Simulation summary

| Crystal | System | Functional | Remark | Result |
|---|---|---|---|---|
| atomic layer deposition (thermal) of ruthenium on Ru(0001) from Ru(hfac)2(CO)2 and then (CH3)2NNH2 | doses: 10 Pa for 2 s then 100 Pa for 10 s, with 5 s purges, hfac: hexafluoroacetylacetonate | a mean-field microkinetic model on r2SCAN+rVV10//rev-vdW-DF2 (worse than guessing on published processes) | this model missed its lab check; the model has no sink for the precursor's carbon, so any that stays limits growth; no growth of Ru, with solid C favoured; that may be false, as this functional puts deposition too far uphill | net growth per cycle (GPC) of Ru at 100 °C 0.00 atoms/nm²; net growth per cycle (GPC) of Ru at 200 °C 0.00 atoms/nm²; net growth per cycle (GPC) of Ru at 300 °C 0.016 atoms/nm² |
| thermal ALD of RuSi on Ru/Si-terminated CsCl-type RuSi(110) from Ru(tmm)(CO)3, then SiHCl3, then H2 | doses: 10 Pa for 2 s then 100 Pa for 10 s then 100 Pa for 10 s, with 5 s purges, tmm: trimethylenemethane | a mean-field microkinetic model on r2SCAN+rVV10//rev-vdW-DF2 (worse than guessing on published processes) | this model missed its lab check; the model has no sink for the precursor's carbon, so any that stays limits growth; some by-products' volatility is assumed; no growth of RuSi, with solid SiO2 favoured; that may be false, as this functional puts deposition too far uphill | net growth per cycle (GPC) of Ru at 100 °C 0.00 atoms/nm²; net growth per cycle (GPC) of Si at 100 °C 0.00 atoms/nm² |